DFT-HSE06 run on Sn2Cd3STe4 (R3m) finished: ΔH_f = -0.38 eV atom⁻¹
DFT-PBEsol run on CdHg₃S₃Se (R3m, rhombohedral) finished: elastic stiffness c44 = 13.47 GPa, Poisson's ratio (Voigt–Reuss–Hill average) = 0.377, longitudinal wave velocity of the polycrystalline aggregate = 3.328 km/s, transverse elastic wave velocity in the polycrystal = 1.478 km/s, Debye temperature from elastic constants = 167.6 K
HLE16 run on yttrium scandium gallium nitride (Y₂Sc₂GaN₅) (Immm, orthorhombic) finished: calculated smallest direct gap = 1.255 eV
DFT-PBEsol run on Ru-Ir-Ga compound RuIrGa₂ (Fm3̄m, cubic) finished: volume per atom = 13.5 Å^3/atom
DFT-r2SCAN run on Cr-Al compound Cr₃Al (Fm3̄m, cubic) (remark: doubtful) finished: volume per atom = 13.5 Å^3/atom
DFT-r2SCAN run on Lu2IrNi3 (R-3m) (remark: without LO-TO splitting) finished: highest optical phonon frequency at Γ = 284 1/cm
PET-OMat-S+D3(BJ) (machine-learned potential) run on SrPdCl4 (I4/mcm) finished: elastic stiffness c44 = 12.57 GPa, maximum phonon frequency at Γ (simulation cell) = 307.5 1/cm, Poisson's ratio (Voigt–Reuss–Hill average) = 0.343, longitudinal wave velocity of the polycrystalline aggregate = 3.911 km/s, transverse elastic wave velocity in the polycrystal = 1.910 km/s, Debye temperature from elastic constants = 218.0 K
DFT-PBEsol run on LaZn3Al (I4mm) finished: volume per atom = 19.2 Å^3/atom
DFT-PBEsol run on scandium cobalt hydride (ScCoH₆) (R3̄m, rhombohedral) finished: ΔH_f = -0.30 eV atom⁻¹
GFN1-xTB (tight binding) run on Pb₃ZnSe₃Te (R3m, rhombohedral), constrained to the Pb₃CdSe₃Te lattice finished: lowest q = 0 optical phonon frequency ν_opt (minus sign if imaginary) = -32.40 1/cm
DFT-HSE06 run on calcium cadmium phosphide (CaCd₅P₄) (P3̄m1, trigonal) finished: ΔH_f = -0.35 eV atom⁻¹
PBEsol+D4 run on rubidium potassium magnesium hydride (RbKMgH₄) (I4mm, tetragonal), pressurized to 10 GPa finished: volume per atom = 12.3 Å^3/atom
mBEEF run on K2ScBiTe4 (P2/m) finished: volume per atom = 35.3 Å^3/atom
DFT (LDA) run on Ni-Au-In compound Ni₂AuIn (P4/mmm, tetragonal), constrained to the Pd₂AuIn lattice finished: DOS near E_F (about ±0.2 eV) = 0.448 states/eV per atom, largest local magnetic moment (spin contribution) = 0.000 μB
DFT-r2SCAN run on Ga2PN (P4/mmm), +1.2% biaxial strain in the (001) plane finished: lowest q = 0 optical phonon frequency ν_opt (minus sign if imaginary) = -267.6 1/cm
vdW-DF-cx run on In3BN2P2 (P3m1) finished: volume per atom = 17.3 Å^3/atom
DFT-r2SCAN run on Ti-Ru-Ni-Al compound TiRuNiAl (F4̄3m, cubic), constrained to the TiRuRhAl lattice finished: mean nearest-neighbor separation = 2.620 Å, ⟨d_NN⟩ (Ni site, 8-fold coordination) = 2.620 Å
DFT-HSE06 run on strontium magnesium copper silicide (SrMgCuSi₂) (I4̄m2, tetragonal) finished: calculated E_g = 0.00 eV
MS0 run on In2Ga5AlP8 (P3m1) finished: volume per atom = 21.8 Å^3/atom
r2SCAN+D3(BJ)-ATM run on Ti₂SiGeO₈ (I4̄m2, tetragonal) finished: static dielectric constant ε_0 = 31.4
SevenNet-l3i5 (machine-learned potential) run on lanthanum silver oxide (LaAgO) (P4/nmm, tetragonal) finished: ΔH_f = -1.90 eV atom⁻¹
DFT-r2SCAN run on sodium lithium magnesium selenide (NaLiMgSe₂) (I4̄m2, tetragonal) finished: effective mass of electrons = 0.24 m0
DFT-r2SCAN run on Pt-Au compound PtAu₃ (P6̄m2, hexagonal) finished: cell parameter a = 2.847 Å, length of lattice vector c = 9.649 Å, ρ = 19.28 g/cm3, mean nearest-neighbor separation = 2.847 Å
DFT-PBEsol run on lanthanum tin nitride (LaSnN) (P4/nmm, tetragonal) finished: DOS near E_F (about ±0.2 eV) = 0.878 states/eV per atom, elastic stiffness c11 = 51.76 GPa, elastic stiffness c12 = 52.94 GPa, elastic stiffness c13 = 18.61 GPa, elastic stiffness c33 = 46.20 GPa, elastic stiffness c44 = 4.03 GPa
DFT-PBEsol run on rock-salt lead selenide (Fm3̄m, cubic), [001], [110] shear strain component = +5.4% finished: lowest q = 0 optical phonon frequency ν_opt (minus sign if imaginary) = 41.88 1/cm
HSE03 run on CaAu2AgZn2 (P-3m1) (remark: without LO-TO splitting) finished: highest optical phonon frequency at Γ = 185 1/cm
PET-OMAD-S (machine-learned potential) run on Ta-Ti compound Ta₂Ti (I4/mmm, tetragonal) finished: ΔH_f = 0.05 eV atom⁻¹
GFN1-xTB (tight binding) run on lead diselenide (PbSe₂) (I4/mcm, tetragonal), uniaxial ε_[100] = +1.5%, ε_⊥ = 0 finished: E_strained − E_unstrained = 2.467 meV per atom, σ_uniaxial (tensile > 0) = 2.236 GPa
DFT-HSE06 run on Cs-Li-Bi compound CsLi₅Bi₂ (P3m1, trigonal) finished: ΔH_f = -0.56 eV atom⁻¹
LC-ωPBE run on Hf₂N₂Se (Immm, orthorhombic), constrained to the Hf₂N₂S lattice finished: calculated smallest direct gap = 8.080 eV
DFT-r2SCAN run on yttrium nickel phosphide (YNi₂P₂) (P3̄m1, trigonal), constrained to the ScNi₂P₂ lattice finished: DOS near E_F (about ±0.2 eV) = 0.669 states/eV per atom, orientationally averaged unscreened plasma frequency = 4.823 eV, Drude plasma frequency for light polarized in the basal plane = 4.869 eV, ω_p ∥ c = 4.728 eV, ⟨ρλ⟩ (orientational average) = 11.27 10⁻¹⁶ Ω m², ρ_0λ within the basal plane = 11.07 10⁻¹⁶ Ω m²
MACE-MPA-0 (machine-learned potential) run on CuPt-type PdAg finished: ΔH_f = -0.05 eV atom⁻¹